We ran r2SCAN meta-GGA on Ag₂Br₂F (space group Pnma) and found that its mean atomic volume is 22.4 A^3/atom.